DFT results

LAK on r²SCAN geometries run on low-density non-crystalline InGaZnO4 (mass density 5.53 g/cm³), Ga atom (bonded to 5 O; 2.69 Å from the defect) at interstitial H (charge +1; as a hydroxyl; nearest metals Zn at 2.5 Å, In at 2.6 Å, Zn at 2.6 Å, Ga at 2.7 Å and Zn at 2.9 Å) (remark: such values missed their lab check; a learned potential made the glass; the structure isn't a minimum in HSE06; includes a lasting rearrangement of the glass) finished: C_Q(⁷¹Ga) = 18.8 MHz